Computed values

amorphous phase of InGaZnO4 (270 K/ps quench), quenched structure 4, no defects
functional: r2SCAN ΔSCF
remark: such values missed their lab check; a learned potential made the glass
change in the mean O 1s − In 3d binding energy difference relative to crystalline In2O3: 0.15 eV
shift in the mean binding-energy separation (O 1s minus Ga 2p) with respect to crystalline β-Ga2O3: -0.50 eV
change in the mean O 1s − Zn 2p binding energy difference relative to crystalline ZnO: -0.42 eV

a-SiO2 with OH coverage of 4.1 nm⁻², C atom (in a molecule with no bond to the surface; bonded to 3 H and C) of intact adsorbed SiMe3(OEt), 0.69 nm⁻² coverage
functional: PBEsol ΔSCF on r2SCAN+rVV10 geometries
remark: its lab check passed, but had no case like this; one small patch, and a learned potential made the glass; the surface is metastable, as it has a lower form
E_B(C 1s) (adsorbate-free surface E_vac = 0, calibrated to one experimental line): 290.26 eV

the reaction OH* → H* + O* on Ru(0001)
functional: harmonic transition-state theory on r2SCAN+rVV10//rev-vdW-DF2
remark: the same calculation in rev-vdW-DF2 missed its lab check on barriers
log10 of the forward rate constant in s⁻¹ at 200 °C: 4.0
log10 of the forward rate constant in s⁻¹ at 300 °C: 5.6
log10 of the forward rate constant in s⁻¹ at 400 °C: 6.7
log10(k_rev/s⁻¹) at 300 °C, per site at unit coverages: -1.8

clean Mo(110), surface Mo atom (bonded to 10 Mo, and to N and Ta of the adsorbate; 0.2 Å above the adsorbate-free surface's top heavy atom; one of 3 alike) beside intact adsorbed Ta(NMe2)5, 0.89 nm⁻² coverage
functional: r2SCAN+rVV10
remark: partly dissociated, with a bond stretched by over 18%; at best metastable, as a reacted form is lower
smallest bonded Mo–Mo distance: 2.66 Å
longest Mo–Mo bond length: 3.21 Å
d(Mo–N_ads): 2.30 Å
d(Mo–Ta_ads): 2.93 Å

(2×1) reconstruction of clean Si(001), band of the scissor of BH2 bonded to two Ge (one mode per cell) at the reacting site after the step BH3(g) → BH2* + H* (at the two atoms of one dimer (bare Ge and bare Ge)), supercell cross-section 2.4 nm²
functional: rev-vdW-DF2
remark: the product may have lower forms
ω_harm: 1049 cm⁻¹